Compound & Symmetry & Functional & Volume [Å³/atom] \\
\hline
ordered Cs0.5Rb0.5InO & P1 & SOGGA & 25.4 \\